FeAg₂Rb₃F₉ [P-3m1] was studied in r²SCAN+U, where its saturation magnetisation μ_0M_s equals 0.19 T and its spin polarisation at the Fermi level equals 100 %. Within r²SCAN, Pu₂InK₃O₉ [P-3m1] is found to have a saturation magnetisation μ_0M_s of 0.10 T. Within r²SCAN, Mn₄PaGdSi₄ [P4/mmm] is found to have a saturation magnetisation μ_0M_s of 0.52 T and a spin polarisation at the Fermi level of 0.0 %. Within r²SCAN, ReCsCl₂F₆ [P2₁/c] is found to have a saturation magnetisation μ_0M_s of 0.11 T. Within r²SCAN+rVV10, C₁₄H₂₆CoO₆ [P-1] is found to have a saturation magnetisation μ_0M_s of 0.091 T. Within r²SCAN, AlRhCe [Pnma] is found to have a saturation magnetisation μ_0M_s of 0.14 T and a spin polarisation at the Fermi level of 37 %. Pu₃CaK₄O₈ [R-3m] was studied in r²SCAN, where its saturation magnetisation μ_0M_s equals 0.60 T and its spin polarisation at the Fermi level equals 100 %. MnCu₃LiTe₄ [P-43m] was studied in r²SCAN, where its saturation magnetisation μ_0M_s equals 0.16 T and its spin polarisation at the Fermi level equals 58 %.